{"compound": "hydroxylated α-Al2O3(0001) termination with 15.3 μ-OH/nm²", "system": "C atom (in CH2Al; bonded to 2 H and Al) of the adsorbed product of the step O-AlMe2* → O-Al(CH2)* + CH4 (earlier: AlMe3 monomer binds at O-H and loses Me as CH4), coverage 0.73 per nm²", "method": "HSE06 ΔSCF on r2SCAN+rVV10 geometries", "remark": "its lab check passed, but had no case like this; the product may have lower forms", "core-level C 1s binding energy (from the vacuum level of the adsorbate-free surface, calibrated to one measured line) [eV]": 284.63}
{"compound": "(101)-oriented α-cristobalite SiO2 with a single-silanol surface concentration of 4.9 × 10¹⁴ cm⁻²", "system": "C atom (in C5H14OSbSiTe; bonded to 3 H and Si; one of 3 alike) of the adsorbed product of the step O-Sb(OEt)2* + Te(SiMe3)2 → O-Sb(OEt)(Te(SiMe3))* + SiMe3(OEt) (earlier: Sb(OEt)3 binds at O-H and loses OEt as EtOH), coverage 0.61 per nm²", "method": "r2SCAN ΔSCF on r2SCAN+rVV10 geometries", "remark": "its lab check passed, but had no case like this; the product may have lower forms; less sure, as electrons probably drifted into a level that the hole pulls down", "core-level C 1s binding energy (from the vacuum level of the adsorbate-free surface, calibrated to one measured line) [eV]": 289.74}
{"compound": "Si(100)-(2×1) slab with one NH2 at the same end of every dimer in a row and one H at the opposite end", "system": "C atom (in CH2O2; bonded to H and 2 O, and to Si of the surface) of reacted HCOOH (inserted into a surface Si-Si bond), coverage 0.85 per nm²", "method": "r2SCAN ΔSCF on r2SCAN+rVV10 geometries", "remark": "other products may be lower", "core-level C 1s binding energy (from the vacuum level of the adsorbate-free surface, calibrated to one measured line) [eV]": 291.33}
{"compound": "distorted, bare (100) slab of cubic TaN", "system": "C atom (bonded to H and 2 C; one of 2 alike) of intact adsorbed CoCp2, coverage 0.65 per nm²", "method": "r2SCAN ΔSCF on r2SCAN+rVV10 geometries", "remark": "its lab check passed, but had no case like this; the thin slab distorts; the surface is metastable, as it has a lower form; partly dissociated, with a bond stretched by over 18%; the slab is probably too thin, so it may be 0.4 eV off", "core-level C 1s binding energy (from the Fermi level, calibrated to one measured line) [eV]": 284.53}